First-principles data

Task: estimate the HSE06 result for the C–C complex (C_N–C_N) in hexagonal boron nitride (at the measured lattice, charge -1, spin 1/2, about C2v symmetry, nucleus: B with 2 N at 1.45 to 1.46 Å and 1 C at 1.48 Å, 1.48 Å from the atom with the most spin, mean of 2 alike).
Answer: boron-11 quadrupole coupling constant (QCC) 4.05 MHz, electric field gradient asymmetry parameter 0.46, net unpaired spin inside the atomic Voronoi polyhedron 0.040 electrons, spin-up minus spin-down s occupation in the atom's PAW sphere -0.001 electrons and local p-channel spin population (PAW-sphere projection) 0.013 electrons